Simulation summary

* ZnCdHg$_{4}$S$_{2}$Se$_{4}$ in Cm: Stillinger-Weber (force field) isotropic aggregate V$_{S}$ 1.835 km/s, Debye temperature derived from elastic moduli 206.3 K
* Zn2SnGeW2O12 in P-3: GGA-PBEsol isotropic aggregate V$_{S}$ 3.434 km/s, Debye temperature derived from elastic moduli 519.0 K
* MnFeCo$_{3}$PtNi$_{2}$ in P2/m: PET-OMat-S (machine-learned potential) isotropic aggregate V$_{S}$ 2.774 km/s, Debye temperature derived from elastic moduli 405.1 K
* Rb4Li4SeSTe2 in I4mm: GGA-PBEsol isotropic aggregate V$_{S}$ 1.897 km/s, Debye temperature derived from elastic moduli 206.7 K
* NaCuCd$_{4}$In$_{2}$S$_{8}$ in Amm2: SevenNet-l3i5 (machine-learned potential) isotropic aggregate V$_{S}$ 1.860 km/s, Debye temperature derived from elastic moduli 212.8 K
* Al$_{2}$SSe$_{2}$ in Imm2: GGA-PBEsol isotropic aggregate V$_{S}$ 2.423 km/s, Debye temperature derived from elastic moduli 278.5 K
* Sc$_{2}$Fe$_{3}$RuC$_{2}$P$_{2}$ in Cm: PET-OMat-S (machine-learned potential) isotropic aggregate V$_{S}$ 3.773 km/s, Debye temperature derived from elastic moduli 544.7 K
* FeAl$_{5}$Cd in Ama2: MACE-MPA-0 (machine-learned potential) isotropic aggregate V$_{S}$ 2.729 km/s, Debye temperature derived from elastic moduli 362.9 K
* ZrSnS$_{4}$ in P2$_{1}$: GGA-PBEsol isotropic aggregate V$_{S}$ 2.568 km/s, Debye temperature derived from elastic moduli 308.8 K
* HfZr$_{7}$C$_{4}$N in R3m: PET-MAD-S 1.6 (machine-learned potential) isotropic aggregate V$_{S}$ 3.698 km/s, Debye temperature derived from elastic moduli 483.8 K
* IrRhCoAl$_{3}$ in P4mm: GGA-PBEsol isotropic aggregate V$_{S}$ 3.582 km/s, Debye temperature derived from elastic moduli 509.4 K
* YScTa$_{2}$O$_{8}$ in P2: SevenNet-0 (machine-learned potential) isotropic aggregate V$_{S}$ 2.807 km/s, Debye temperature derived from elastic moduli 402.7 K